[PW91] Ga1 N1, (001) thin film, slab thickness of about 8 Å: electron affinity = 4.44 eV